Simulation summary

| formula | case | theory | remark | result |
|---|---|---|---|---|
| amorphous In-Ga-O with In:Ga = 1:1 | Ga atom (bonded to 5 O at 1.86 to 2.17 Å), defect-free, melt-quenched sample 8 | HSE06 on r²SCAN geometries | such values missed their lab check; a learned potential made the glass | ⁷¹Ga quadrupolar coupling constant C_Q -15.5 MHz |
| wurtzite-type BeO with magnesium substituted on 41.7% of the cation sites | unstressed, one Be₂₈Mg₂₀O₄₈ SQS, uniform polarity inversion across the flat-layer hexagonal state | DFT (LDA) | - | spontaneous polarisation along c, taken as half the switched charge 95.3 μC cm⁻² |
| a regular Ge-Ge bond near the interface of nitrided GeO2 on Ge(001) | 1.1 Å into the Ge from interface 2, total charge 0, reaction: among the atoms of Ge-Ge + NH3, a step that breaks Ge-N, Ge-Ge and N-H and forms Ge-H, Ge-H, Ge-O and Ge-N | hybrid DFT (HSE06) | one path at one site in one model; a more direct path may be much lower; an end point may not be fully relaxed; more than one step, with one saddle converged; not checked against measurements | reverse activation energy 0.95 eV |
| amorphous In-Zn oxide (In:Zn = 5:1) | O atom (bonded to 2 In and 1 Zn at 2.07 to 2.10 Å), defect-free, quenched sample 3 | HSE06 on r²SCAN geometries | such values missed their lab check; a learned potential made the glass | C_Q(¹⁷O) -4.32 MHz |